amorphous Ga-Zn oxide (Ga:Zn = 2:1), Ga atom (bonded to 5 O at 1.83 to 2.13 Å), defect-free, quenched sample 6 by DFT-r2SCAN (remark: such values missed their lab check; a learned potential made the glass) -> ⁷¹Ga quadrupolar coupling constant C_Q -12.3 MHz, electric field gradient asymmetry parameter 0.47
β-phase Si3N4 (0001) surface functionalized with fluorine at 6.0 atoms/nm² and NH at 6.0 groups/nm², etch step (*N)2(*NH)SiF + CF4(g) → (*N)2SiF2 + *NH(CF3) (CF4 breaking the Si-N back bond (to *NH)), A_cell = 1.50 nm² by HSE06-D3(BJ)//r²SCAN+rVV10 with a CCSD(T) cluster correction (remark: not checked against measurements) -> adsorption energy E_ads before reaction (negative = exothermic) -0.18 eV, ΔE (separated reactants → product) 2.88 eV
HfSiO4 in I41/amd, P on Si's site next to a vacancy of Si, charge 0, spin 1/2, about C1 symmetry, nucleus: Hf with 8 O at 1.94 to 2.39 Å, 4.29 Å from the atom with the most spin by PBEsol on HSE06 geometries -> integrated spin magnetization in the atom's Voronoi volume 0.004 electrons
organosilicate glass (SiCOH) with one methyl group to each Si (modelled as Si22C22O33H66), reaction Si-CH3 + HBr → Si-Br + CH4 of one molecule with one Si-CH3 bond, at one 1.84 Å bond picked as typical, with the attacked Si bonded to O at 1.62, O at 1.63, O at 1.63 and C at 1.84 Å, and the leaving C to 3 H and 1 Si at angles of 111°, 111° and 111° to the bond by transition-state theory on r²SCAN+rVV10 (remark: not checked against measurements; the glass is a bond-switching model; no tunnelling or back reaction) -> log10 of the pre-exponential factor in s⁻¹ at 25 °C, including the zero-point contribution 12.2, log10 of the reaction rate constant k in s⁻¹ at 400 °C, starting from the molecular precursor state beside the bond 0.1, base-10 logarithm of the per-bond reaction rate in s⁻¹ under equilibrium with the gas phase (p = 1 bar, T = 400 °C) -6.4, log10 of the pre-exponential factor in s⁻¹ at 400 °C, including the zero-point contribution 12.4, log10 of the reaction rate constant k in s⁻¹ at 900 °C, starting from the molecular precursor state beside the bond 5.4, base-10 logarithm of the per-bond reaction rate in s⁻¹ under equilibrium with the gas phase (p = 1 bar, T = 900 °C) -1.2
hexagonal NbSi2 in P6222, hexagonal, Ti solute, element-rich limits at μi = μi(pure element) or where a vacancy formation energy reaches zero, other compounds neglected by DFT-r2SCAN (remark: this method missed its lab check; this route is in doubt) -> equilibrium activation energy Q for diffusion via Nb vacancies in the Nb-rich limit, measured from its lowest-energy site 8.66 eV, equilibrium Ea for Nb-vacancy-assisted diffusion from the ground-state site, Si-rich 7.06 eV
monoclinic Ga2O3 in C2/m, monoclinic, decohesion at a (100) layer of interstitial hydrogen atoms, β-gallia structure, axes ordered b < c < a, monoclinic angle 104°, H coverage 5.64 nm⁻² or 1 per 2D primitive cell, neutral cell, cleavage across a 1.83 Å interplanar gap, both faces O-terminated by DFT-r2SCAN (remark: on a k-mesh that may miss the band edges) -> calculated Eg with the two halves rigidly pulled apart by 0.25 Å 0.00 eV, calculated Eg with the two halves rigidly pulled apart by 0.34 Å 0.00 eV, calculated Eg with the two halves rigidly pulled apart by 0.45 Å 0.00 eV, calculated Eg with the two halves rigidly pulled apart by 0.65 Å 0.00 eV, calculated Eg with the two halves rigidly pulled apart by 0.9 Å 0.00 eV, calculated Eg with the two halves rigidly pulled apart by 1.4 Å 0.00 eV
Sc–O bond cleavage in Sc(OH)F(H2O)-OSc(OH)2(H2O) (a cluster model of Sc2O3) by H2O2 in aqueous solution with the reagent's O–O bond left intact, alternative path (not the lowest found) with the incoming ligand adding to the metal first, 3 extra explicit waters, 1 M etchant by ωB97M-V/SMD//B3LYP-D4 (remark: this method missed its lab check; a structure keeps a stray imaginary mode; the metal has fewer neighbors than in many solids, so may react far more easily than its film; the metal may hold too few waters; ωB97M-V's barriers on metals are below measured ones; forms with a further bridge, which can be much lower, were left out) -> Gibbs energy of activation at 25 °C taken as the largest increase from the reactants or any preceding minimum 48.5 kJ/mol
sapphire (Al2O3), Na-for-Al substitution (Na_Al), total spin moment of 1 μB in the -1 charge state and 0 μB in the -2 charge state by HISS (remark: this method missed its lab check) -> double acceptor level (−/2−) above Ev 1.99 eV, double acceptor level (−/2−) below Ec 7.46 eV
an extra Sr atom in amorphous Ta2O5, charge +2, mean over cells by DFT-r2SCAN (remark: a learned potential made the glass) -> Bader charge of Sr at the start of migration 1.69 e, total magnetisation at the starting point of the migration path 0.0 μ_B, minimum Sr–neighbour separation at the beginning of the migration path 2.45 Å, lattice strain energy of the amorphous network before the migration jump 1.27 eV
cubic In2O3 (space group Ia-3) in which Nb replaces 1.56% of the In atoms (4.8×10²⁰ cm⁻³), neutral dopants periodically arranged on sites of symmetry 2 with 6-fold oxygen coordination, undoped lattice constants from r2SCAN, SOC omitted by DFT-r2SCAN (remark: not checked against measurements) -> Fermi level relative to the conduction band minimum in the rigid-band model of the undoped host with the same number of electrons 1.207 eV, density of states at EF with the host bands unperturbed and EF shifted to give the same electron concentration 1.6e+21 per eV per cm³
decomposition of surface-bound SiH2I2 to surface-bound SiHI2 and H on Si-terminated PtSi(011) (b < a < c) bearing an I precoverage of 6.3 per nm², slab cell with a surface area of 1.58 nm² by RPBE//rev-vdW-DF2 (remark: it binds differently on the clean surface) -> ETS(covered) − ETS(clean), both relative to the gas phase 2.79 eV
B interstitial in a-Ti35Al15N50, relaxation started from the biggest holes in the network, averaged over sites by PBEsol on r²SCAN geometries (remark: the same calculation in r2SCAN missed its lab check; a learned potential made the glass; the glass settled further at some sites; single hops understate the barrier to diffusion) -> activation energy of the lowest-barrier elementary jump 0.93 eV, saddle-point energy of the lowest-barrier hop relative to bulk B 1.38 eV
amorphous hydrogenated silicon-rich nitride (SiN:H) with 13 atomic percent hydrogen (simulation cell Si52N56H16), reaction Si-N + HBr → Si-Br + H-N of one molecule with one Si-N bond, at one 1.74 Å bond picked for a low transition state and for a low product, with the attacked Si bonded to 2 N and 2 Si, and the leaving N to 1 H and 2 Si at angles of 113° and 138° to the bond by rev-vdW-DF2 on r²SCAN+rVV10 geometries (remark: the same calculation in r2SCAN+rVV10 missed its lab check on reaction energies; the glass is a bond-switching model; the attacked bond doesn't fully break) -> ΔrE relative to the infinitely separated molecule and glass, negative if exoergic -0.66 eV
Sc:HfO2 in the antipolar Pbca phase, 6.25 cation% Sc, with compensating V_O on 1.56% of O sites, 0% biaxial strain relative to the polar phase's (111) plane, lowest-energy orientation for this phase, one Hf30Sc2O63 SQS cell by HSE06 on r²SCAN+rVV10 geometries (remark: not checked against measurements) -> calculated Eg (counting any defect levels) 5.12 eV
short-circuited Rh/o-Hf0.5Zr0.5O2/Rh heterostructure (polar Pca2_1 phase, all layers (111)-oriented), 6 cation planes thick, ordered alloy, fcc Rh strained to fit the film, abrupt single-domain model, polarization counted from cubic fluorite, with 1 O added for each outermost cation at its top interface, at the top electrode by PBEsol on r²SCAN+rVV10 geometries (remark: the same calculation in r2SCAN+rVV10 missed its lab check; includes any change in the interface's bonding) -> electron barrier with polarization pointing away from the electrode minus that with it pointing toward the electrode -0.16 eV
amorphous mixed oxide of indium, gallium and zinc in the atomic proportions 1:1:2, O atom (bonded to 2 In and 2 Zn; 3.48 Å from the defect) at an O vacancy (charge 0; the missing O was bonded to 1 In, 1 Ga and 2 Zn; nearest metals Ga at 1.6 Å, In at 1.6 Å, Zn at 2.7 Å, Zn at 2.9 Å and Ga at 3.1 Å) by DFT-r2SCAN (remark: not checked against measurements; a learned potential made the glass; with the core hole its sign may differ) -> initial-state chemical shift of the O 1s binding energy from its mean in the defect-free film 0.10 eV, change in the atom's initial-state O 1s binding energy on introducing the defect 0.04 eV
interstitial Cl in amorphous In-Ga-Zn-O with an In:Ga:Zn atomic ratio of 1:2:1, relative to ½Cl2 with EF at the conduction band minimum, for a site whose q = -1 configuration is chloride, Cl bridging Ga at 2.39 Å and Zn at 2.43 Å by DD-PBE0 (remark: a learned potential made the glass; not checked against measurements; one site in one model; includes a lasting rearrangement of the glass) -> E_form, charge state -1 -1.27 eV
AlH3(N(CH3)3) adsorbed on Al/Ni-terminated NiAl(110) precovered with 3.7 (Cp) per nm², slab cell with a surface area of 1.64 nm² by optB88-vdW//rev-vdW-DF2 (remark: the same calculation in rev-vdW-DF2 missed its lab check on clean surfaces; the layer rearranges into a higher form than its reference, and a lower one may exist) -> ΔE_ads (negative for stable adsorption) -1.24 eV
the reaction CH3OH* → CH2OH* + H* on Mo(321) precovered with 2.7 CH2CHCH2 per nm², 1.11 nm² cell by harmonic transition-state theory on r²SCAN+rVV10//rev-vdW-DF2 (remark: the same calculation in rev-vdW-DF2 missed its lab check on clean surfaces' barriers; the layer rearranges into a higher form than its reference, and a lower one may exist; any barrier to entering the layer is left out) -> log10 of the reactive sticking probability at 300 °C, assuming no blocking by the layer -2.3
orthorhombic HfO2 in Pca21, orthorhombic, defect pair of a Ti-for-Hf substitution and an Al-for-Hf substitution (Ti_Hf–Al_Hf), charge 0, spin 1/2, about C1 symmetry, nucleus: Hf with 7 O at 2.05 to 2.29 Å, 3.57 Å from the atom with the most spin by PBEsol on HSE06 geometries (remark: a lower, rearranged state exists; the electron may be partly the host's own) -> integrated spin magnetization in the atom's Voronoi volume 0.001 electrons
gaseous Rh(Me-amd)2, name: bis(N,N'-dimethylacetamidinato)rhodium by G0W0@ωB97X-D3(BJ)//ωB97X-D3(BJ) (remark: not checked against measurements) -> binding energy of occupied level 31, counted from the highest, with levels of like energy grouped 26.1 eV, binding energy of occupied level 32, counted from the highest, with levels of like energy grouped 28.7 eV
amorphous SiO2 surface with 4.1 OH nm⁻², etch step (*O)3Si(OH) + HF(g) → (*O)2SiF(OH) + *OH (HF breaking the Si-O back bond, with a neighbouring group of the surface as the proton's relay), initial d(Si–O) = 1.60, 1.63, 1.64, 1.64 Å at one Si site, 1.45 nm² supercell by ωB97M-V//r²SCAN+rVV10 (remark: r2SCAN+rVV10 missed its lab check on barriers; a higher saddle may lie on the way; a lower path may exist; one patch of a glass that a learned potential made; one site of one small amorphous model; the saddle covers only a later part of the step; the saddle covers only part of the step; the surface is metastable, as it has a lower form) -> Ea,rev 1.72 eV
In-Ga-O in the amorphous phase (In:Ga at. ratio 1:2), O atom (of a hydroxyl; neighbours Ga at 1.92 Å (which has 4 O), Ga at 2.13 Å (5 O), In at 2.42 Å (6 O); H at 0.991 Å; 0.99 Å from the defect) at interstitial H (charge -1; as a hydroxyl; nearest metals Ga at 2.4 Å, Ga at 2.5 Å, Ga at 2.6 Å, Ga at 2.6 Å and In at 2.8 Å) by DFT-r2SCAN (remark: such values missed their lab check; a learned potential made the glass; metals trap two of the electrons, and in HSE06 such forms are almost never as stable as charge +1; includes a lasting rearrangement of the glass) -> oxygen-17 quadrupolar coupling C_Q 4.55 MHz, electric field gradient asymmetry parameter 0.74
amorphous mixed oxide of indium, gallium and zinc in the atomic proportions 1:1:4, O atom (bonded to 1 Ga and 2 Zn; 2.96 Å from the defect) at an O vacancy with one H 3.4 Å away (charge -1; as H on metal; the missing O was bonded to 1 Ga and 2 Zn; the metals nearest to the vacant site are Zn at 1.6 Å, Zn at 1.7 Å, Zn at 2.1 Å, Zn at 2.2 Å and Zn at 3.3 Å) by DFT-r2SCAN (remark: such values missed their lab check; a learned potential made the glass; it may ionize in a larger cell; metals trap two of the electrons, and in HSE06 such forms are almost never as stable as charge +1; includes a lasting rearrangement of the glass) -> oxygen-17 quadrupolar coupling C_Q 4.53 MHz, electric field gradient asymmetry parameter 0.23